{"formula": "N2OTi2", "sg": "#12", "xc": "PBEsol", "formation energy per atom [eV/atom]": -1.99}